Calculated properties

Mg2V2O7 (magnesium pyrovanadate) in C2/m, (110) facet, thickness t = 5.0 Å
functional: HISS
ionization potential (IP): 9.32 eV

(110) Pd2Pt3Fe5 surface in P4/mmm, thickness t = 7.6 Å
functional: r2SCAN
average DOS within approximately ±0.2 eV of the Fermi level: 0.727 states/eV per atom
spin polarization ratio near the Fermi energy: -66.25 %
maximum site-projected spin moment: 3.486 Bohr magnetons

PdRh3Y4 in P4/mmm, Rh-site Ni (site 3 of 3), on 1 of 12 sublattice sites
functional: PBEsol
substitution energy E_sub: 0.96 eV

LaCrCl3F3 in Fmm2
functional: r2SCAN
net spin moment: 0.38 Bohr magnetons per atom

Cu2Sr5O8 in I4/mmm, Sr-site Ba (site 2 of 2), on 1 of 15 sublattice sites
functional: HSE06
substitution energy E_sub: 0.62 eV

Ba2S in P4/nmm
functional: HSE06
average DOS within approximately ±0.4 eV of the Fermi level: 0.635 states/eV per atom

In4Ni2MgCa in Amm2
functional: r2SCAN
unit-cell parameter a: 7.536 Å
lattice parameter b: 4.261 Å
unit-cell parameter c: 10.05 Å
density: 6.595 g/cm^3
average nearest-neighbor distance: 2.688 Å
separation of the closest pair of atoms: 2.638 Å

Zn2CdCuO4 in P3m1, O-site F (next to 3 Cd and 1 Cu), dopant: F, 6.25%
functional: r2SCAN
average DOS within approximately ±0.4 eV of the Fermi level: 0.228 states/eV per atom
spin polarization ratio near the Fermi energy: -60.21 %
net spin magnetic moment per cell: 3.008 Bohr magnetons
maximum site-projected spin moment: 0.546 Bohr magnetons